Simulation summary

| Crystal | Symmetry | Case | Theory | Formation energy [eV/atom] |
|---|---|---|---|---|
| Ho2Al3Si2 | C2/m | - | r²SCAN | -0.59 |
| NiCo4Zr5 | P4/mmm | - | r²SCAN | -0.31 |
| VRuP | Pnma | no spin | r²SCAN | -0.75 |
| brownmillerite Sr2In2O5 | Ima2 | - | HSE06 | -2.15 |